DFT results

Calculations on CH3F adsorbed on Ir(211) with RPBE//rev-vdW-DF2 (remark: the same calculation in rev-vdW-DF2 missed its lab check) yield a binding energy to the surface (negative if bound) of 0.09 eV and an E<sub>form</sub> (ref. CH<sub>4</sub>(g), HF(g), H<sub>2</sub>(g)) of 1.30 eV. Calculations on SiCl3CH3 adsorbed on Si-terminated MnP-type RhSi(011) (axes b < a < c) with rev-vdW-DF2 (remark: this method missed its lab check) yield a binding energy to the surface (negative if bound) of -0.47 eV and a formation energy w.r.t. CH<sub>4</sub>(g) + SiH<sub>4</sub>(g) + HCl(g) + H<sub>2</sub>(g) of -2.85 eV. Calculations on atomic H/Cu(100), clean surface (surface concentration 0.99E14 cm-2) with RPA@PBEsol//r2SCAN+rVV10 yield a ΔE<sub>ads</sub> (negative means binding) of -2.44 eV. With RPBE-D3//r2SCAN+rVV10, we obtain for H<sub>2</sub>O on Ge(100)-(2×1) with each dimer atom capped by a single Cl (0.78 intact molecules per nm²) (remark: not checked against measurements) a ΔE<sub>ads</sub> (negative means binding) of -0.42 eV. With HSE06-D3//r2SCAN+rVV10, we obtain for adsorption structure of AsH<sub>3</sub> on bare, non-hydroxylated m-HfO<sub>2</sub>(-111) (0.76 intact molecules per nm²) (remark: not checked against measurements) a ΔE<sub>ads</sub> (negative means binding) of -0.76 eV. With RPBE-D3//r2SCAN+rVV10, we obtain for OH precursor or reactant on a fluorinated α-Al<sub>2</sub>O<sub>3</sub>(0001) surface with 15.3 bridging fluorine atoms per nm² (0.73 intact molecules per nm²) (remark: not checked against measurements) a ΔE<sub>ads</sub> (negative means binding) of -0.13 eV. With rev-vdW-DF2, we obtain for BH2Cl adsorbed on Ni(111) (remark: this method missed its lab check) a binding energy to the surface (negative if bound) of -1.90 eV and an E<sub>form</sub> (ref. BH<sub>3</sub>(g), HCl(g), H<sub>2</sub>(g)) of -2.85 eV. Calculations on AlMe3 adsorbed on GaAs(100)-(2×2), ending in As-S pairs (0.78 intact molecules per nm²) with r2SCAN+rVV10 (remark: not checked against measurements; counts from the monomer, though the vapour can be largely dimers; at best metastable, as a reacted form is lower in r2SCAN+rVV10) yield a ΔE<sub>ads</sub> (negative means binding) of -0.96 eV. Calculations on C<sub>2</sub>H<sub>6</sub> on an isolated monolayer of MoS<sub>2</sub> (0.72 intact molecules per nm²) with ωB97M-V//r2SCAN+rVV10 (remark: not checked against measurements) yield a ΔE<sub>ads</sub> (negative means binding) of -0.24 eV. Calculations on atomic Cl adsorbed on α-quartz SiO2(10-10) with 7.6 vicinal silanols per nm² (surface concentration 0.76E14 cm-2) with HSE06-D3//r2SCAN+rVV10 (remark: the same calculation in r2SCAN+rVV10 missed its lab check) yield a ΔE<sub>ads</sub> (negative means binding) of -0.36 eV and an adsorption energy with respect to 1/2 Cl<sub>2</sub>(g) of 0.95 eV. Calculations on Al(CH<sub>3</sub>CH(CH<sub>2</sub>)CH<sub>3</sub>)2Cl(ads) on aluminum/scandium-terminated Al<sub>3</sub>Sc(111) with RPBE//rev-vdW-DF2 (remark: the same calculation in rev-vdW-DF2 missed its lab check) yield a binding energy to the surface (negative if bound) of -0.29 eV and a formation energy relative to Al(s), CH<sub>4</sub>(g), HCl(g) and H<sub>2</sub>(g) of 4.95 eV. Calculations on I2 adsorbed on Ni/Si-terminated NiSi(111) with r2SCAN+rVV10//rev-vdW-DF2 (remark: the same calculation in rev-vdW-DF2 missed its lab check; some starts fell apart, so it may be short-lived) yield a binding energy to the surface (negative if bound) of -1.05 eV and a formation energy relative to HI(g) and H<sub>2</sub>(g) of -0.95 eV. With rev-vdW-DF2//r2SCAN+rVV10, we obtain for WF<sub>6</sub> on clean MgO(100) (0.71 intact molecules per nm²) (remark: not checked against measurements; a bond of the surface opens) a ΔE<sub>ads</sub> (negative means binding) of -1.77 eV. With r2SCAN+rVV10, we obtain for SiMe3(NMe2) adsorbed on hydroxylated anatase TiO2(001), with 4.7 terminal OH per nm² (coverage 0.78 per nm², intact) (remark: not checked against measurements; the real surface's reconstruction is left out; at best metastable, as a reacted form is lower in r2SCAN+rVV10) a ΔE<sub>ads</sub> (negative means binding) of -0.96 eV. Calculations on Pt(MeCp)Me3 adsorbed on bare InP(110) (0.68 intact molecules per nm²) with rev-vdW-DF2//r2SCAN+rVV10 (remark: the same calculation in r2SCAN+rVV10 missed its lab check; partly dissociated, with a bond stretched by over 18%) yield a ΔE<sub>ads</sub> (negative means binding) of -1.01 eV. With HSE06-D3//r2SCAN+rVV10, we obtain for ZrCp(NMe2)3 adsorbed on Si(100)-(2×1), with one H on each dimer atom (coverage 0.85 per nm², intact) (remark: not checked against measurements) a ΔE<sub>ads</sub> (negative means binding) of -0.82 eV. Calculations on adsorbed MoCl<sub>5</sub> on silicon-terminated MoSi<sub>2</sub>(10-11) (hexagonal polymorph) with RPBE//rev-vdW-DF2 (remark: the same calculation in rev-vdW-DF2 missed its lab check; the surface itself rearranges) yield a binding energy to the surface (negative if bound) of -1.14 eV and a ΔE<sub>f</sub> (vs. Mo(s), HCl(g), H<sub>2</sub>(g)) of -1.63 eV. With optB88-vdW//rev-vdW-DF2, we obtain for the aluminum amidinate Al(iPr-amd)(C<sub>2</sub>H<sub>5</sub>)<sub>2</sub> on the CoAl (110) surface terminated by aluminum and cobalt (iPr-amd: N,N'-diisopropylacetamidinate) (remark: the same calculation in rev-vdW-DF2 missed its lab check; some starts fell apart, so it may be short-lived) a binding energy to the surface (negative if bound) of -1.46 eV and a formation energy relative to Al(s), CH<sub>4</sub>(g), NH<sub>3</sub>(g) and H<sub>2</sub>(g) of 6.40 eV. With r2SCAN+rVV10, we obtain for adsorbed B<sub>2</sub>H<sub>6</sub> on the clean p(2×2)-reconstructed Si<sub>0.5</sub>Ge<sub>0.5</sub>(100) surface with buckled dimers (0.82 intact molecules per nm²) (remark: this method missed its lab check; one random arrangement of the alloy) a ΔE<sub>ads</sub> (negative means binding) of -0.41 eV. Calculations on the CF<sub>2</sub>O adsorbate on W(110) with optB88-vdW//rev-vdW-DF2 (remark: the same calculation in rev-vdW-DF2 missed its lab check; some starts fell apart, so it may be short-lived) yield a binding energy to the surface (negative if bound) of -1.35 eV and a formation energy w.r.t. H<sub>2</sub>O(g) + CH<sub>4</sub>(g) + HF(g) + H<sub>2</sub>(g) of 1.33 eV. With optB88-vdW//rev-vdW-DF2, we obtain for HMe-amd adsorbed on Ni-terminated δ-Ni2Si(100) (axes b < a < c) (HMe-amd: N,N'-dimethylacetamidine) (remark: the same calculation in rev-vdW-DF2 missed its lab check) a binding energy to the surface (negative if bound) of -2.01 eV and an E<sub>form</sub> (ref. CH<sub>4</sub>(g), NH<sub>3</sub>(g), H<sub>2</sub>(g)) of 2.48 eV. With HSE06-D3//r2SCAN+rVV10, we obtain for dimethylaluminium chloride adsorbed on adsorbate-free AlN(10-10) (1.08 intact molecules per nm²) (remark: not checked against measurements; counts from the monomer, though the vapour can be largely dimers; at best metastable, as a reacted form is lower in r2SCAN+rVV10) a ΔE<sub>ads</sub> (negative means binding) of -3.73 eV. With r2SCAN+rVV10, we obtain for atomic N on bare beta-Si<sub>3</sub>N<sub>4</sub>(0001) (surface concentration 0.67E14 cm-2) (remark: not checked against measurements; the surface is metastable, as it has a lower form) a ΔE<sub>ads</sub> (negative means binding) of -3.55 eV and an adsorption energy with respect to 1/2 N<sub>2</sub>(g) of 1.24 eV. Calculations on NH3 adsorbed on GaN(0001), with NH2 on three in four of the top Ga atoms and NH3 on the rest (0.95 intact molecules per nm²) with ωB97M-V//r2SCAN+rVV10 (remark: not checked against measurements; the slab has an unscreened polarization field) yield a ΔE<sub>ads</sub> (negative means binding) of -0.29 eV. With r2SCAN+rVV10//rev-vdW-DF2, we obtain for PF<sub>3</sub> on Rh(111) with 4.0 preadsorbed I atoms per nm² (1.01 nm² surface supercell) (remark: the same calculation in rev-vdW-DF2 missed its lab check on clean surfaces; the slab's lower magnetic state isn't used) a binding energy to the surface (negative if bound) of -2.17 eV and a ΔE<sub>ads</sub> relative to the clean surface (positive = weaker adsorption) of 0.10 eV. With vdW-DF2, we obtain for BMe3 adsorbed on bare RuAl(110) (1.00 intact molecules per nm²) (remark: the same calculation in r2SCAN+rVV10 missed its lab check) a ΔE<sub>ads</sub> (negative means binding) of -0.42 eV. With RPBE-D3//r2SCAN+rVV10, we obtain for HCOOH on 4H-SiC(0001) terminated by one OH group per surface Si atom (1.02 intact molecules per nm²) (remark: not checked against measurements; an idealized termination) a ΔE<sub>ads</sub> (negative means binding) of -0.47 eV. Calculations on O2 adsorbed on bare TiN(100) (coverage 0.86 per nm², intact) with RPBE (remark: the same calculation in r2SCAN+rVV10 missed its lab check) yield a ΔE<sub>ads</sub> (negative means binding) of -2.39 eV. Calculations on the clean Mo(110) surface with adsorbed methanol (0.89 intact molecules per nm²) with vdW-DF2 (remark: the same calculation in r2SCAN+rVV10 missed its lab check; at best metastable, as a reacted form is lower in r2SCAN+rVV10) yield a ΔE<sub>ads</sub> (negative means binding) of -0.67 eV. With r2SCAN+rVV10, we obtain for Ru(EtCp)2 adsorbed on diamond(100)-(2×1), with one H on each dimer atom (0.99 intact molecules per nm²) (remark: not checked against measurements) a ΔE<sub>ads</sub> (negative means binding) of -0.79 eV. Calculations on Si(OEt)4 adsorbed on bare monoclinic ZrO2(-111) (0.75 intact molecules per nm²) with HSE06-D3//r2SCAN+rVV10 (remark: not checked against measurements) yield a ΔE<sub>ads</sub> (negative means binding) of -3.46 eV. With rev-vdW-DF2, we obtain for TaCl3 adsorbed on Si-terminated TaSi2(10-12) (remark: this method missed its lab check; the surface itself rearranges) a binding energy to the surface (negative if bound) of -4.31 eV and a ΔE<sub>f</sub> (vs. Ta(s), HCl(g), H<sub>2</sub>(g)) of -4.21 eV.